Simulation summary

Task: estimate the MS2 result for the (0001) facet of hexagonal close-packed aluminum (7.0 Å thick layer) (remark: doubtful).
Answer: density of states within about 0.2 eV of the Fermi level 0.301 states/eV per atom

Q: What does PBE give for the (010) facet of NiCoSi₂ in Pmc2₁ (5.8 Å thick layer)?
A: The work function is 4.31 eV.